First-principles data

Q: What does the Bethe-Salpeter equation for an X-ray absorption spectrum (on r²SCAN's bands) give for (HF)3(NF3) [P1]?
A: The Bethe–Salpeter N 1s photoabsorption cross section at the lowest-energy peak is 24.625 Mb.

Task: estimate the the Bethe-Salpeter equation for an X-ray absorption spectrum (on r²SCAN's bands) result for F6NO2P [#12].
Answer: Bethe–Salpeter N 1s photoabsorption cross section at the lowest-energy peak 14.85 Mb

Q: What does the Bethe-Salpeter equation for an X-ray absorption spectrum (on r²SCAN's bands) give for BrCN [#59]?
A: The Bethe–Salpeter N 1s photoabsorption cross section at the lowest-energy peak is 10.224 Mb.

Q: What does the Bethe-Salpeter equation for an X-ray absorption spectrum (on r²SCAN's bands) give for F6HN [#119]?
A: The Bethe–Salpeter N 1s photoabsorption cross section at the lowest-energy peak is 29.819 Mb.

Task: estimate the the Bethe-Salpeter equation for an X-ray absorption spectrum (on r²SCAN's bands) result for (NO)(BrF6) [R3].
Answer: Bethe–Salpeter N 1s photoabsorption cross section at the lowest-energy peak 17.315 Mb

Task: estimate the the Bethe-Salpeter equation for an X-ray absorption spectrum (on r²SCAN's bands) result for HCN [Imm2].
Answer: Bethe–Salpeter N 1s photoabsorption cross section at the lowest-energy peak 10.508 Mb

Q: What does the Bethe-Salpeter equation for an X-ray absorption spectrum (on r²SCAN's bands) give for BF4NO [#8]?
A: The Bethe–Salpeter N 1s photoabsorption cross section at the lowest-energy peak is 16.527 Mb.

Task: estimate the the Bethe-Salpeter equation for an X-ray absorption spectrum (on r²SCAN's bands) result for FH3N [#166].
Answer: Bethe–Salpeter N 1s photoabsorption cross section at the lowest-energy peak 5.553 Mb